Calculated properties

Calculations on a neutral Ti interstitial (Ti_i) in Ti8CO4 (space group P-4m2) (26-atom cell, from the pure elements) with DFT-LDA (remark: doubtful: it includes the strain energy of another functional's geometry) yield a formation energy of 4.24 eV.

With HSE06 hybrid DFT, we obtain for a neutral Al vacancy (V_Al) (site 1 of 2) in La3Al4Si6 (space group P-3m1) (52-atom cell, from the pure elements) (remark: doubtful: it includes the strain energy of another functional's geometry) a formation energy of 1.33 eV.